DFT results

[DFT-HSE06] monoclinic SrCu3Ge2 (space group No. 12), (110)-oriented surface, 7.8 Å thick film: vacuum work function = 3.48 eV
[DFT-r2SCAN] rhombohedral Zr2GaC (space group No. 166), (11-20)-oriented surface, 4.9 Å thick film: vacuum work function = 3.36 eV
[DFT-r2SCAN] monoclinic Ag5Cu (space group No. 8), (010)-oriented surface, 4.2 Å thick film (remark: doubtful): vacuum work function = 4.32 eV
[DFT-HSE06] LaGa4Al (space group Cmcm), (110) surface, 4.3 Å film: vacuum work function = 3.29 eV
[DFT-r2SCAN] monoclinic Cu7Al3 (space group No. 12), (110)-oriented surface, 7.1 Å thick film (remark: doubtful: the cells may differ in a second way, such as a distortion that only some of them made, so their differences needn't come from the stated change): vacuum work function = 4.48 eV
[optB88-vdW] L12 Pt3Ag (space group No. 221), (311)-oriented surface, 4.8 Å thick film: vacuum work function = 5.42 eV
[DFT (LDA)] rhombohedral BaPdAg2Ga4 (space group No. 166), (10-10)-oriented surface, 5.1 Å thick film: vacuum work function = 3.70 eV
[r²SCAN+SOC] Cd4SSe3 (space group C2/m), (010) surface, 9.8 Å film: vacuum work function = 5.05 eV
[DFT-PBEsol] hexagonal Cu6InSn (space group No. 187), (11-20)-oriented surface, 8.1 Å thick film: vacuum work function = 4.44 eV
[DFT-r2SCAN] tetragonal Hf5Fe4Al (space group No. 123), (110)-oriented surface, 8.8 Å thick film (remark: doubtful): vacuum work function = 4.41 eV
[DFT-r2SCAN] hexagonal YbCdSn (space group No. 189), (10-10)-oriented surface, 19.4 Å thick film: vacuum work function = 3.47 eV
[v2-sregTM] orthorhombic Ag5Se2S (space group No. 44), (100)-oriented surface, 10.9 Å thick film (remark: doubtful: the cells may differ in a second way, such as a distortion that only some of them made, so their differences needn't come from the stated change): vacuum work function = 5.39 eV
[DFT-PBEsol] trigonal Fe2Co (space group No. 164), (10-10)-oriented surface, 3.4 Å thick film: vacuum work function = 4.47 eV
[DFT-HSE06] tetragonal La5Ag4Cu (space group No. 123), (101)-oriented surface, 10.8 Å thick film: vacuum work function = 3.14 eV
[DFT-PBEsol] NbNi2 (space group P63/mmc), (10-10) surface, 8.2 Å film: vacuum work function = 4.39 eV
[MS0] monoclinic Sc2AlN3 (space group No. 11), (100)-oriented surface, 16.0 Å thick film: vacuum work function = 3.45 eV
[SOGGA] tetragonal Ti3Nb2Ru5 (space group No. 123), (110)-oriented surface, 8.7 Å thick film: vacuum work function = 4.46 eV
[DFT-PBEsol] cubic Mn2FeGa (space group No. 225), (110)-oriented surface, 4.1 Å thick film: vacuum work function = 4.63 eV
[DFT-HSE06] rhombohedral W4Mo3 (space group No. 160), (11-20)-oriented surface, 11.1 Å thick film: vacuum work function = 4.71 eV
[r²SCAN+D3(BJ)] NbMo8 (space group I4/mmm), (110) surface, 20.0 Å film: vacuum work function = 4.59 eV
[DFT-HSE06] tetragonal Pt4PdCu4 (space group No. 139), (100)-oriented surface, 8.0 Å thick film: vacuum work function = 4.87 eV
[TASK] orthorhombic Co2N (dicobalt nitride) (space group No. 58), (100)-oriented surface, 4.2 Å thick film (remark: doubtful): vacuum work function = 3.76 eV
[DFT-PBEsol] monoclinic Co2AgCu2Al5 (space group No. 8), (010)-oriented surface, 6.0 Å thick film: vacuum work function = 4.64 eV
[DFT (LDA)] hexagonal IrCo (space group No. 187), (11-20)-oriented surface, 4.0 Å thick film: vacuum work function = 5.00 eV